{"formula": "wurtzite ZnO(0001) carrying 5.6 bridging OH groups per nm²", "case": "etch step *Zn + *OH + HCl(g) + H2O(g) → *Zn-Cl + H2O(g) + H2O(g) (HCl turning OH into H2O, with H2O as the proton's relay), cell area 1.08 nm²", "xc": "rev-vdW-DF2//r2SCAN+rVV10", "remark": "not checked against measurements; other bonds change too; the polar slab has an unscreened field", "reaction energy from separated reactants to adsorbed products [eV]": -3.24}
{"formula": "C–H bond cleavage in adsorbed 1,3-cyclohexadiene to give cyclo[CH2CHCHCHCHCH]* and H* on Rh(100)", "case": "chd: 1,3-cyclohexadiene", "xc": "RPBE//rev-vdW-DF2", "remark": "not checked against measurements", "ΔE_rxn (species adsorbed separately) [eV]": -0.49}
{"formula": "the reaction Si3H8* → SiH3SiH2* + SiH3* on Co/Si-terminated CoSi(100) precovered with 1.9 (Cp) per nm²", "case": "1.56 nm² cell", "xc": "rev-vdW-DF2", "remark": "not checked against measurements; an adsorbate has partly split; an adsorbed state may be short-lived; it may split as it lands", "ΔE_rxn (species adsorbed separately) [eV]": -0.77}
{"formula": "HCHO* → HCO* + H* on Ru(0001) already carrying 2.9 × 10¹⁴ CH2CHCH2/cm²", "case": "supercell area of 1.02 nm²", "xc": "rev-vdW-DF2", "remark": "not checked against measurements; an adsorbed state may be short-lived", "ΔE_rxn (species adsorbed separately) [eV]": -0.39}
{"formula": "reaction MoH2Cp2* → MoH2(Cp)* + (Cp)* on Mo(111)", "xc": "rev-vdW-DF2", "remark": "this method puts whole depositions too far uphill; an adsorbate's ring lies on the surface, and has nearly left its metal", "ΔE_rxn (species adsorbed separately) [eV]": -0.50}
{"formula": "alpha-cristobalite SiO2 (101) surface, single silanol coverage 4.9 /nm²", "case": "reaction O-Sb(NMe2)2* + H2O → O-Sb(NMe2)(OH)* + HNMe2 (co-reactant's ligand exchange; following O-H* + Sb(NMe2)3 → O-Sb(NMe2)2* + HNMe2; the grafted Sb is bonded to one O of the surface), 1.63 nm² supercell", "xc": "r2SCAN+rVV10", "remark": "not checked against measurements; other bonds change too", "reaction energy from separated reactants to separated products [eV]": -0.30, "reaction energy from separated reactants to adsorbed products, before desorption [eV]": -0.75, "energy required to desorb the gaseous product [eV]": 0.45}
{"formula": "the reaction Ti(CH3CH(CH3)O)4* → Ti(CH3CH(CH3)O)3* + CH3CH(CH3)O* on Si/Ti-terminated Ti5Si3(0001)", "xc": "optB88-vdW//rev-vdW-DF2", "remark": "this method puts whole depositions too far uphill; the program warned about an electronic state", "ΔE_rxn (species adsorbed separately) [eV]": -1.54}
{"formula": "Hf(NH3)Cl3(ad) → Hf(HCl)(NH2)Cl2(ad) on HfN(100) (Hf/N-terminated)", "xc": "optB88-vdW//rev-vdW-DF2", "remark": "this method puts whole depositions too far uphill", "ΔE_rxn (species adsorbed separately) [eV]": 1.62}
{"formula": "SiH2I2* → SiH2I* + I* step on Si-terminated t-MoSi2(112) at a C6H6 precoverage of 1.8 nm⁻²", "case": "supercell area of 1.65 nm²", "xc": "rev-vdW-DF2", "remark": "not checked against measurements; an adsorbed state may be short-lived", "ΔE_rxn (species adsorbed separately) [eV]": -1.16}
{"formula": "Si(110) with a monolayer of H (one on each outermost Si atom)", "case": "etch step (*Si)(*SiH)2Si• + XeF2(g) → (*Si)(*SiH)2SiF + XeF(g) (the dangling bond taking F from XeF2), cell area 1.25 nm²", "xc": "RPBE//r2SCAN+rVV10", "remark": "not checked against measurements; other bonds change too", "reaction energy from separated reactants to separated products [eV]": -2.95, "reaction energy from separated reactants to adsorbed products [eV]": -5.42, "E_des of the gaseous product [eV]": 2.47}
{"formula": "amorphous SnO2", "case": "reaction Sn-O + H2O → Sn-OH + H-O of one molecule with one Sn-O bond, mean over 3 typical bonds", "xc": "r2SCAN on r2SCAN+rVV10 geometries", "remark": "the same calculation in r2SCAN+rVV10 missed its lab check on reaction energies; a learned potential made the glass; the search is unsure in glasses with a metal; many such bonds gave no path; at some sites the attacked bond doesn't fully break; at some sites it includes a lasting rearrangement of the glass", "E(product) − E(empty glass) − E(free molecule) [eV]": 0.97}
{"formula": "the reaction cyclo[CCH2CH2CHCCHCH2CH]* + O* → cyclo[CCHCH2CHCCHCH2CH]* + OH* on Pt(111)", "xc": "r2SCAN+rVV10//rev-vdW-DF2", "remark": "not checked against measurements", "ΔE_rxn (species adsorbed separately) [eV]": -0.02}
{"formula": "phosphorus-doped oxide (PSG) with 1 P per 8 Si (Si32P4O74 cell)", "case": "reaction Si-O + H2S → Si-SH + H-O of one molecule with one Si-O bond, single 1.63 Å bond picked for low TS energy, attacked Si 4-fold coordinated by O, leaving O 2-fold coordinated by Si, bond angle at that O 127°", "xc": "rev-vdW-DF2 on r2SCAN+rVV10 geometries", "remark": "the same calculation in r2SCAN+rVV10 missed its lab check on reaction energies; the glass is a bond-switching model", "E(product) − E(empty glass) − E(free molecule) [eV]": 0.58}
{"formula": "surface reaction SiH2F(a) → SiHF(a) + H(a) on the Si termination of HfSi(210) (unit cell axes b < c < a)", "xc": "optB88-vdW//rev-vdW-DF2", "remark": "not checked against measurements", "ΔE_rxn (species adsorbed separately) [eV]": 0.07}
{"formula": "amorphous SiOCN with 11% H (modelled as Si40O40N18C10H14)", "case": "reaction Si-N + CH3OH → Si-OCH3 + H-N of one molecule with one Si-N bond, at one 1.74 Å bond picked for a low transition state, with the attacked Si bonded to 1 O and 3 N, and the leaving N to 3 Si at angles of 110° and 115° to the bond", "xc": "rev-vdW-DF2 on r2SCAN+rVV10 geometries", "remark": "the same calculation in r2SCAN+rVV10 missed its lab check on reaction energies; the glass is a bond-switching model; the attacked bond doesn't fully break", "E(product) − E(empty glass) − E(free molecule) [eV]": -0.19}
{"formula": "clean In0.5Ga0.5As(110) surface", "case": "etch step (*AsH)(*Cl)GaCl2 → the surface without it + GaCl3(g) (GaCl3 leaving; once the site has reacted with 3 HCl), cell area 1.46 nm²", "xc": "rev-vdW-DF2//r2SCAN+rVV10", "remark": "not checked against measurements; the alloy is an ordered stand-in", "reaction energy for infinitely separated products [eV]": 1.41}
{"formula": "hydroxylated m-ZrO2(001) (7.5 bridging OH nm⁻²)", "case": "reaction O-H* + Ti(NMe2)4 → O-Ti(NMe2)3* + HNMe2 (first ligand exchange), cell area 1.07 nm²", "xc": "rev-vdW-DF2//r2SCAN+rVV10", "remark": "not checked against measurements", "reaction energy from separated reactants to separated products [eV]": -1.08, "reaction energy from separated reactants to separated products at the most favorable site found [eV]": -1.82, "reaction energy from isolated reactants to adsorbed products (before desorption) [eV]": -1.43, "ΔE_des (gaseous product) [eV]": 0.35}
{"formula": "fluorinated (110) surface of rutile GeO2, with terminal and bridging F at 5.6 and 5.6 nm⁻² respectively", "case": "etch step *GeF + HCl(g) → *GeF-Cl + H (on 1 O) (HCl splitting its H-Cl bond), cell area 1.07 nm²", "xc": "RPBE//r2SCAN+rVV10", "remark": "not checked against measurements; other bonds change too; sensitive to the slab's thickness", "energy of reaction (infinitely separated reactants to product) [eV]": 1.53}
{"formula": "transfer of H from Ti(N(CH3)2)2(NH3)Cl2* to the surface, giving Ti(N(CH3)2)2(NH2)Cl2* and H*, on N/Ti-terminated TiN(100)", "xc": "RPBE//rev-vdW-DF2", "remark": "this method puts whole depositions too far uphill", "ΔE_rxn (species adsorbed separately) [eV]": 0.45}
{"formula": "reaction HI* → H* + I* on Ru/Si-terminated CsCl-type RuSi(110) precovered with 5.1 I per nm²", "case": "supercell area of 0.97 nm²", "xc": "optB88-vdW//rev-vdW-DF2", "remark": "not checked against measurements; the layer rearranges into a higher form than its reference, and a lower one may exist", "ΔE_rxn (species adsorbed separately) [eV]": -0.35}
{"formula": "the reaction SiH2I2* → SiH2I* + I* on Ni-terminated δ-Ni2Si(100) (axes b < a < c) precovered with 2.9 CH2CHCH2 per nm²", "case": "1.05 nm² cell", "xc": "optB88-vdW//rev-vdW-DF2", "remark": "not checked against measurements; the layer rearranges into a higher form than its reference, and a lower one may exist; it may split as it lands", "ΔE_rxn (species adsorbed separately) [eV]": -0.66}
{"formula": "clean AlN(000-1)-2×2 with Al adatoms", "case": "reaction Si2H6(g) → SiH3* + SiH3* (dissociative adsorption; SiH3 goes to the N rest atom and SiH3 to the Al adatom) at an adatom and the nearest rest atom (bare Al and bare N), 1.00 nm² cell", "xc": "RPBE//r2SCAN+rVV10", "remark": "not checked against measurements", "E_rxn (product vs. separated reactants) [eV]": -2.34}
{"formula": "a-Si2N2O (1.7 NH2 nm⁻², 3.4 OH nm⁻², 3.4 NH nm⁻²)", "case": "etch step (*NH)2(*O)Si(OH) + HF(g) + NH3(g) → (*NH)2SiF(OH) + *OH + NH3(g) (HF breaking the Si-O back bond, with NH3 as the proton's relay), central Si with r(Si–O) = 1.62, 1.66 Å and r(Si–N) = 1.70, 1.73 Å before reaction, scissile bond 1.66 Å, A_cell = 1.18 nm²", "xc": "r2SCAN+rVV10", "remark": "not checked against measurements; its edge-sharing tetrahedra may be unusually reactive; one patch of a glass that a learned potential made; one site of one small amorphous model; the surface is metastable, as it has a lower form", "reaction energy from separated reactants to separated products [eV]": -0.92, "reaction energy from separated reactants to adsorbed products [eV]": -1.46, "E_des of the gaseous product [eV]": 0.54}
{"formula": "otherwise unpassivated Ge(001)-(2×1)", "case": "reaction PH* → P* + H* (decomposition of an adsorbed fragment; the group's H moves to a surface Ge atom that is two bonds from its site) bridging the two atoms of one dimer (Ge and Ge), 2.56 nm² supercell", "xc": "rev-vdW-DF2//r2SCAN+rVV10", "remark": "not checked against measurements; other bonds change too; the surface rearranged as it relaxed", "energy of the products relative to the reactants [eV]": 0.62}
{"formula": "NH3* + I* -> NH2* + HI* on Co/Si-terminated CoSi2 (110)", "xc": "rev-vdW-DF2", "remark": "not checked against measurements", "ΔE_rxn (species adsorbed separately) [eV]": 0.97}
{"formula": "the reaction Al(CH3)2Cl* → Al(CH3)2* + Cl* on Al/Ni-terminated NiAl(110) precovered with 12.8 Al per nm²", "case": "0.94 nm² cell", "xc": "r2SCAN+rVV10//rev-vdW-DF2", "remark": "this method puts whole depositions too far uphill; an adsorbed state may be short-lived; the surface itself rearranges", "ΔE_rxn (species adsorbed separately) [eV]": 0.29}
{"formula": "amorphous InGaZnO4", "case": "reaction Zn-O + HCl → Zn-Cl + H-O of one molecule with one Zn-O bond, at one 2.01 Å bond picked as typical, with the attacked Zn bonded to 4 O, and the leaving O to 2 Zn and 2 In at angles of 107°, 118° and 127° to the bond", "xc": "PBE0-D3(BJ) on r2SCAN+rVV10 geometries", "remark": "the same calculation in r2SCAN+rVV10 missed its lab check on reaction energies; a learned potential made the glass; other bonds change too; the search is unsure in glasses with a metal; the molecule falls apart with no barrier; includes a lasting rearrangement of the glass", "E(product) − E(empty glass) − E(free molecule) [eV]": 0.23}
{"formula": "borosilicate glass (BSG) with 4 B atoms per 15 Si atoms (Si30B8O72 cell)", "case": "reaction Si-O + NH3 → Si-NH2 + H-O of one molecule with one Si-O bond, attack at the Si of one SiO4 unit, 1.61 Å bond taken as typical, leaving O shared by 2 Si with a bridging angle of 153°", "xc": "rev-vdW-DF2 on r2SCAN+rVV10 geometries", "remark": "the same calculation in r2SCAN+rVV10 missed its lab check on reaction energies; the glass is a bond-switching model", "E(product) − E(empty glass) − E(free molecule) [eV]": 0.94}
{"formula": "zinc-blende ZnS(110) with one H2S per top-layer Zn, one third dissociated into SH and H", "case": "etch step *Zn + *SH + HI(g) → *Zn-I + H2S(g) (HI turning SH into H2S), 1.22 nm² supercell", "xc": "HSE06-D3(BJ)//r2SCAN+rVV10", "remark": "not checked against measurements", "reaction energy from the separated reactants to the separated products [eV]": -0.79, "reaction energy from the separated reactants to the separated products, at the best site found [eV]": -0.81, "reaction energy from the separated reactants to the adsorbed products, before desorption [eV]": -0.32}
{"formula": "CH3CHCHN(CH3)CH3* dissociation to N(CH3)2* and CH3CHCH* on the mixed Ni/Si termination of NiSi(010) (b < a < c setting)", "xc": "RPBE//rev-vdW-DF2", "remark": "not checked against measurements", "ΔE_rxn (species adsorbed separately) [eV]": -0.53}
{"formula": "the reaction Co(CO)3(NO)* → Co(CO)2(NO)* + CO* on Co(0001)", "xc": "optB88-vdW//rev-vdW-DF2", "remark": "this method puts whole depositions too far uphill; a ligand is bound by another atom than usual", "ΔE_rxn (species adsorbed separately) [eV]": -0.17}
{"formula": "otherwise H-covered Ge(001)-2×1", "case": "reaction SiH2Cl2(g) → SiH2Cl* + Cl* (dissociative adsorption; SiH2Cl goes to the Ge atom and Cl to the B atom) at the two atoms of one dimer (bare Ge and bare B), 2.56 nm² cell", "xc": "HSE06-D3(BJ)//r2SCAN+rVV10", "remark": "not checked against measurements; its electronic state is in doubt", "E_rxn (product vs. separated reactants) [eV]": -1.29}